{"formula": "bare (010) face of beta-phase Ga2O3", "case": "reaction Ga(acac)2* + Hacac(g) → Ga(acac)3* + H* (on O) at a top Ga atom (originally bonded to 3 O), cell area 1.37 nm²", "xc": "ωB97M-V//r2SCAN+rVV10", "remark": "not checked against measurements; a state may be metastable; crowded by its periodic images; the surface is metastable, as it has a lower form", "ΔE of ligand uptake [eV]": -2.37}
{"formula": "single Cu adatom at an A-type step on Cu(111) with Si in every other edge site", "xc": "transition-state theory on RPBE with r2SCAN+rVV10's prefactor", "remark": "the same calculation in r2SCAN+rVV10 missed its lab check on barriers; the added element's arrangement is assumed; the prefactor is assumed, and may be tenfold off", "rate constant k(25 °C) per path for descent of the step by the exchange mechanism [s⁻¹]": 2.5e+09, "rate constant k(100 °C) per path for descent of the step by the exchange mechanism [s⁻¹]": 9.5e+09, "rate constant k(250 °C) per path for descent of the step by the exchange mechanism [s⁻¹]": 4.4e+10}
{"formula": "short-circuited Cr/PbTiO3/Cr heterostructure (tetragonal P4mm film, all layers (001)-oriented)", "case": "17 cation-containing layers, PbO facing the electrodes, body-centred cubic Cr strained into registry with the film, atomically abrupt, monodomain", "xc": "r2SCAN+rVV10", "remark": "not checked against measurements; carriers spilled into the film in r2SCAN+rVV10, so barriers and fields reflect a pinned band edge, not the interface", "zero-field polarization along the film normal for the mid-film geometry [μC/cm²]": 93.1, "D-field in the middle of the film [μC/cm²]": 93.4}
{"formula": "interstitial hydrogen near the interface between amorphous HfO2 and the underlying amorphous InGaZn4O7", "case": "amorphous HfO2 layer, 4.7 Å away from interface 1, bonded to 1 oxygen when the charge is +1 and to 3 hafnium when it is -1", "xc": "TASK", "remark": "one site in one model; the same calculation in HSE06 missed its lab check", "effective correlation energy U for defect charge q = 0 [eV]": -6.00}